First-principles data

PET-OMAD-S (machine-learned potential) predicts that a neutral I-on-As antisite defect (IAs) (site 2 of 2) in monoclinic Sn6As3I2Cl (space group C2/m, no. 12) (36-atom cell, from the pure elements) has a ΔEf of 0.14 eV. LDA predicts that a neutral vacant N site (VN) (site 3 of 4) in monoclinic Nb5Ta3N8 (space group Pm, no. 6) (32-atom cell, from the pure elements) (remark: doubtful: it includes the strain energy of another functional's geometry) has a ΔEf of 4.12 eV. PBE predicts that a neutral Fe-on-Cu antisite defect (FeCu) in cubic CuFeMn6 (space group Pm-3, no. 200) (32-atom cell, from the pure elements) (remark: doubtful) has a ΔEf of -0.48 eV. PBE predicts that a neutral Ge-on-Si antisite in Si4Ge3C (space group P-42m) (under -3% of biaxial strain in the (001) plane, 32-atom cell, from the pure elements) (remark: doubtful: it includes the strain energy of another functional's geometry) has a ΔEf of 0.32 eV. PET-OMat-S (machine-learned potential) gives a neutral vacant Ti site (VTi) (next to 5 S and 1 Se) in a sheet of Ti3S5Se (27-atom cell, from the pure elements) a ΔEf of 5.70 eV. PBE+D3 predicts that a neutral vacant Te site (VTe) (next to 1 Bi and 5 Sb) in triclinic BiSb3Se2Te4 (space group P1, no. 1) (30-atom cell, from the pure elements) (remark: doubtful: it includes the strain energy of another functional's geometry) has a ΔEf of 1.64 eV. LAK predicts that neutral O at an interstitial site (O_i) in rhombohedral CdMgS2 (space group R-3m, no. 166) (28-atom cell, from the pure elements) (remark: doubtful: it includes the strain energy of another functional's geometry) has a ΔEf of -0.76 eV. r2SCAN predicts that a neutral vacant C site (VC) (site 2 of 3) in rhombohedral WZr4C5 (space group R-3m, no. 166) (30-atom cell, from the pure elements) has a ΔEf of 1.36 eV. LDA gives a neutral vacant Ti site (VTi) in tetragonal Al6TaTi (space group P4/mmm, no. 123) (32-atom cell, from the pure elements) (remark: doubtful: it includes the strain energy of another functional's geometry) a ΔEf of 2.79 eV. PBE gives a neutral Al-on-Ga antisite defect (AlGa) (4-fold site) in monoclinic AlGaO3 (space group Cm, no. 8) (30-atom cell, from the pure elements) a ΔEf of -2.93 eV. rVV10 predicts that a neutral vacant S site (VS) in trigonal MoWSTe3 (space group P3m1, no. 156) (24-atom cell, from the pure elements) has a ΔEf of 3.48 eV. r2SCAN gives a neutral Ge-on-Sn antisite defect (GeSn) in monoclinic SnGe2SeTe2 (space group Cm, no. 8) (24-atom cell, from the pure elements) a ΔEf of 0.45 eV. r2SCAN predicts that a neutral vacant Si site (VSi) (site 4 of 7) in monoclinic PdPt7GeSi7 (space group Pm, no. 6) (32-atom cell, from the pure elements) (remark: doubtful: it includes the strain energy of another functional's geometry) has a ΔEf of 0.66 eV. PET-MAD-S 1.6 (machine-learned potential) gives a neutral Ta vacancy in TaNbN (space group P31m) (27-atom cell, from the pure elements) a ΔEf of 2.66 eV. PBE predicts that a neutral Al vacancy (site 4 of 5) in GaAl5N4As2 (space group P3m1) (36-atom cell, from the pure elements) has a ΔEf of 2.02 eV. SevenNet-0 (machine-learned potential) predicts that a neutral In self-interstitial (In_i) in tetragonal AlIn2As3 (space group I-4m2, no. 119) (30-atom cell, from the pure elements) has a ΔEf of 2.11 eV. revTPSS predicts that a neutral Al vacancy (site 2 of 2) in InAlN2 (space group P3m1) (32-atom cell, from the pure elements) (remark: doubtful: it includes the strain energy of another functional's geometry) has a ΔEf of 8.54 eV. PET-MAD-S 1.6 (machine-learned potential) gives a neutral vacant S site (VS) in tetragonal Ga2S2Te (space group I41md, no. 109) (40-atom cell, from the pure elements) a ΔEf of 2.65 eV. LDA predicts that a neutral vacant Ti site (VTi) in rhombohedral Ti2CN (space group R-3m, no. 166) (28-atom cell, from the pure elements) (remark: doubtful: it includes the strain energy of another functional's geometry) has a ΔEf of 6.60 eV. MACE-MPA-0 (machine-learned potential) predicts that a neutral Ti vacancy in TiNbO4 (space group I-4m2) (30-atom cell, from the pure elements) has a ΔEf of 2.83 eV. PET-OMAD-S (machine-learned potential) gives a neutral vacant Se site (VSe) (site 2 of 4) in trigonal MoNbS2Se2 (space group P3m1, no. 156) (36-atom cell, from the pure elements) (remark: doubtful: it includes the strain energy of another functional's geometry) a ΔEf of 3.13 eV. PBEsol predicts that a neutral Zn vacancy (site 1 of 4) in MgZn4S4Se (space group Cm) (30-atom cell, from the pure elements) has a ΔEf of 3.36 eV. SevenNet-l3i5 (machine-learned potential) gives a neutral Si-on-Ni antisite defect (SiNi) (site 2 of 4) in monoclinic Ni5Pt3Si8 (space group Cm, no. 8) (32-atom cell, from the pure elements) a ΔEf of 1.88 eV. PET-OMAD-S (machine-learned potential) gives a neutral vacant Y site (VY) in trigonal Sc2YN3 (space group P-3m1, no. 164) (24-atom cell, from the pure elements) a ΔEf of 8.86 eV. PET-OMat-S+D3(BJ) (machine-learned potential) gives a neutral W-on-Mo antisite defect (WMo) (site 2 of 3) in trigonal Mo3WS6Se2 (space group P3m1, no. 156) (36-atom cell, from the pure elements) a ΔEf of 0.18 eV. MACE-MPA-0+D3(BJ) (machine-learned potential) gives a neutral vacant Cl site (VCl) in anhydrite-type NaO4Cl (36-atom cell, from the pure elements) a ΔEf of 1.56 eV. PBEsol gives a neutral Y-on-Tl antisite defect (YTl) in rhombohedral YTlS2 (space group R-3m, no. 166) (28-atom cell, from the pure elements) a ΔEf of -0.65 eV. MACE-MPA-0+D3(BJ) (machine-learned potential) predicts that a neutral vacant Se site (VSe) (site 2 of 3) in monoclinic Al2Se3 (space group Cc, no. 9) (30-atom cell, Al-rich) has a ΔEf of 2.19 eV. LDA predicts that a neutral Ge interstitial in SnSi4Ge5 (space group Cm) (30-atom cell, from the pure elements) has a ΔEf of 2.86 eV. SevenNet-l3i5 (machine-learned potential) gives a neutral Ga-on-Se antisite in Ga2SeS (space group P-3m1) (32-atom cell, from the pure elements) (remark: doubtful: it includes the strain energy of another functional's geometry) a ΔEf of 2.20 eV. r2SCAN predicts that a neutral vacant La site (VLa) in cubic ZnMg3La4 (space group Im-3m, no. 229) (32-atom cell, from the pure elements) has a ΔEf of 2.03 eV. LDA predicts that a neutral vacant B site (VB) (site 2 of 2) in monoclinic Al3GaB2N6 (space group Cm, no. 8) (36-atom cell, from the pure elements) (remark: doubtful: it includes the strain energy of another functional's geometry) has a ΔEf of 7.30 eV.